DFT results

r2SCAN run on Mg₈NiIn₂ (Immm, #71) finished: net magnetic moment μ = 0.00 μB/atom
r2SCAN run on Ba₄Sb₂O₉ (C2/c, #15) finished: net magnetic moment μ = 0.00 μB/atom
r2SCAN run on Li₈GeO₃N₂ (C2, #5) finished: net magnetic moment μ = 0.00 μB/atom
r2SCAN+rVV10 run on VCu₂Bi (P4₂/mmc, #131) finished: net magnetic moment μ = 0.00 μB/atom
r2SCAN+rVV10 run on K₃Mg₃Al₅Ir₄O₂₄ (P312, #149) (remark: the magnetic order is undecided) finished: net magnetic moment μ = 0.00 μB/atom
r2SCAN+rVV10 run on ordered In₀.₅Ga₀.₅Sb₂ (R3m, #160) finished: net magnetic moment μ = 0.00 μB/atom
r2SCAN run on Rh (rhodium) (Fm3̄m, #225) finished: net magnetic moment μ = 0.00 μB/atom
r2SCAN run on In5Si2 (C2/m) finished: net magnetic moment μ = 0.00 μB/atom
r2SCAN run on Mg₂Nb₃VN₆ (P6₃/mcm, #193) (remark: the magnetic order is undecided) finished: net magnetic moment μ = 0.00 μB/atom
r2SCAN run on PtAgC (P3̄m1, #164) finished: net magnetic moment μ = 0.00 μB/atom
r2SCAN+U run on Nd₂Cu₂O₅ (P4₂/m, #84) (remark: 4f moments left out) finished: net magnetic moment μ = 0.00 μB/atom
r2SCAN run on ZrCrFe (Cmcm, #63) finished: net magnetic moment μ = 0.59 μB/atom
r2SCAN+U run on Mo₈O₂₁ (R3̄m, #166) finished: net magnetic moment μ = 0.00 μB/atom
r2SCAN run on Ni₄BeSi₇ (P4̄3m, #215) finished: net magnetic moment μ = 0.00 μB/atom
r2SCAN+rVV10 run on Al4SbAs3 (P-43m) finished: net magnetic moment μ = 0.00 μB/atom
r2SCAN run on Rb6Ba2CaI12 (R-3) finished: net magnetic moment μ = 0.00 μB/atom
r2SCAN+rVV10 run on SbAs (Pmna) finished: net magnetic moment μ = 0.00 μB/atom
r2SCAN run on YZrO2N (Ibca) finished: net magnetic moment μ = 0.00 μB/atom
r2SCAN run on LiO₂ (lithium superoxide) (R3̄m, #166) (remark: the magnetic order is undecided) finished: net magnetic moment μ = 0.00 μB/atom
r2SCAN run on Sc₂Ir₂B (Pmc2₁, #26) finished: net magnetic moment μ = 0.00 μB/atom
r2SCAN+rVV10 run on Au₂(O₂)F₆ (C222₁, #20) (remark: the magnetic order is undecided) finished: net magnetic moment μ = 0.03 μB/atom
r2SCAN+rVV10 run on RhGa₃P₂ (P3m1, #156) finished: net magnetic moment μ = 0.00 μB/atom
r2SCAN+rVV10 run on Bi₂RuO₅ (P1, #1) (remark: the magnetic order is undecided) finished: net magnetic moment μ = 0.06 μB/atom
r2SCAN run on NaRuO2F2 (I-42m) finished: net magnetic moment μ = 0.00 μB/atom
r2SCAN run on Mg₃TiN₃ (P6₃/mmc, #194) (remark: the magnetic order is undecided) finished: net magnetic moment μ = 0.14 μB/atom
r2SCAN run on Hg₃Cd₄Te₆I₂ (Cm, #8) finished: net magnetic moment μ = 0.00 μB/atom
r2SCAN+rVV10 run on Cr2SnBi4 (P3m1) finished: net magnetic moment μ = 0.01 μB/atom
r2SCAN+U run on Co₂FeSbO₆ (R3, #146) finished: net magnetic moment μ = 0.50 μB/atom
r2SCAN run on VCu (P4/nmm, #129) finished: net magnetic moment μ = 0.00 μB/atom
r2SCAN run on Mo₅Si₂ (C2, #5) finished: net magnetic moment μ = 0.00 μB/atom
r2SCAN+rVV10 run on Ge₅OSe₄ (Pnma, #62) finished: net magnetic moment μ = 0.00 μB/atom
r2SCAN run on U2Co2Al (P4/mbm) finished: net magnetic moment μ = 0.62 μB/atom